DFT results

compound & symmetry & system & method & remark & result \\
\hline
Cd2Zn2SeS3 & C2 & - & r2SCAN meta-GGA & - & lowest optical phonon at the zone centre (negative if imaginary) 60.91 cm⁻¹; mean electronic relative permittivity 5.746; long-wavelength refractive index (mean over directions) 2.397 \\
ZnHg$_{2}$Pb$_{2}$S$_{5}$ & No. 119 & - & r2SCAN meta-GGA & - & lowest optical phonon at the zone centre (negative if imaginary) -47.38 cm⁻¹ \\
ScRhZn4 & F-43m & - & BLYP & - & lowest optical phonon at the zone centre (negative if imaginary) 93.22 cm⁻¹ \\
Na$_{2}$RbKSe$_{2}$ & No. 99 & - & DFT (PBEsol) & - & lowest optical phonon at the zone centre (negative if imaginary) 66.81 cm⁻¹; mean electronic relative permittivity 3.994; mean lattice thermal conductivity at 300 K 1.187 W/(m K); lattice thermal conductivity across the c axis at 300 K 1.324 W/(m K); lattice thermal conductivity along the c axis at 300 K 0.913 W/(m K); mean lattice thermal conductivity at 300 K with a single isotope of each element 1.192 W/(m K) \\
Al$_{2}$In$_{4}$PSb$_{5}$ & No. 156 & -1.5% (0001) biaxial strain & r2SCAN meta-GGA & - & lowest optical phonon at the zone centre (negative if imaginary) 24.86 cm⁻¹ \\
MoV$_{5}$ & No. 123 & - & r2SCAN meta-GGA & - & lowest optical phonon at the zone centre (negative if imaginary) -40.45 cm⁻¹ \\
Mg2CdHgS3Se & Pm & - & r2SCAN meta-GGA & - & lowest optical phonon at the zone centre (negative if imaginary) 28.33 cm⁻¹ \\
NaBrF$_{2}$ & No. 194 & 4 GPa & HSE06 hybrid DFT & - & lowest optical phonon at the zone centre (negative if imaginary) -50.97 cm⁻¹ \\
cubic cuprous nitride & - & [111] axis strained uniaxially by +3% & HSE06 hybrid DFT & - & lowest optical phonon at the zone centre (negative if imaginary) 96.75 cm⁻¹ \\
Mn$_{3}$HgSTe$_{3}$ & No. 38 & - & MACE-MPA-0 (machine-learned potential) & not the ground state & lowest optical phonon at the zone centre (negative if imaginary) 20.27 cm⁻¹ \\
In$_{4}$ZnP$_{4}$S & No. 160 & - & r2SCAN meta-GGA & - & lowest optical phonon at the zone centre (negative if imaginary) 38.94 cm⁻¹; mean lattice thermal conductivity at 300 K 9.549 W/(m K); lattice thermal conductivity across the c axis at 300 K 9.491 W/(m K); mean lattice thermal conductivity at 300 K with a single isotope of each element 9.635 W/(m K) \\
PtLa$_{2}$Te & No. 166 & - & HSE03 & - & lowest optical phonon at the zone centre (negative if imaginary) 69.20 cm⁻¹ \\
NbHfSc$_{2}$Ge$_{2}$ & No. 115 & - & MACE-MPA-0 (machine-learned potential) & - & lowest optical phonon at the zone centre (negative if imaginary) 93.16 cm⁻¹ \\
BS (boron monosulfide) & No. 164 & - & rVV10 & - & lowest optical phonon at the zone centre (negative if imaginary) 202.4 cm⁻¹ \\
Ti$_{2}$HfSiC$_{4}$ & No. 156 & -0.8% (0001) biaxial strain & r2SCAN meta-GGA & - & lowest optical phonon at the zone centre (negative if imaginary) 70.85 cm⁻¹ \\
ReZrS$_{2}$Te$_{2}$ & No. 156 & - & rev-vdW-DF2 & - & lowest optical phonon at the zone centre (negative if imaginary) 17.74 cm⁻¹ \\
GaPd$_{2}$Mn & No. 225 & - & r2SCAN meta-GGA & - & lowest optical phonon at the zone centre (negative if imaginary) 120.2 cm⁻¹ \\
ordered Hf$_{0.5}$Zr$_{0.5}$O$_{2}$ & No. 59 & [010]–[100] shear strain: +0.75% & r2SCAN meta-GGA & - & lowest optical phonon at the zone centre (negative if imaginary) 29.97 cm⁻¹ \\
MgTe (magnesium telluride) & No. 166 & [11$\bar{2}$0] axis strained uniaxially by -2% & r²SCAN+D3(BJ) & - & lowest optical phonon at the zone centre (negative if imaginary) 63.27 cm⁻¹ \\
Sn$_{2}$Ge$_{4}$SiC & No. 42 & [001] axis strained uniaxially by +1.6% & r2SCAN meta-GGA & - & lowest optical phonon at the zone centre (negative if imaginary) 83.60 cm⁻¹ \\
WHfO$_{4}$ & No. 65 & - & PET-OMat-S (machine-learned potential) & doubtful: it relaxed to a cell whose proportions differ from the given one's by over 8% & lowest optical phonon at the zone centre (negative if imaginary) -366.7 cm⁻¹ \\
SnMgPb$_{2}$Te$_{4}$ & No. 160 & +2% (11$\bar{2}$0) biaxial strain & r2SCAN meta-GGA & - & lowest optical phonon at the zone centre (negative if imaginary) 29.59 cm⁻¹ \\
NaCdIrH6 & F-43m & at 7.5 GPa & DFT-LDA & - & lowest optical phonon at the zone centre (negative if imaginary) 103.2 cm⁻¹ \\
SnS$_{2}$ (tin(IV) sulfide) & No. 58 & - & DFT (PBEsol) & - & lowest optical phonon at the zone centre (negative if imaginary) -88.26 cm⁻¹ \\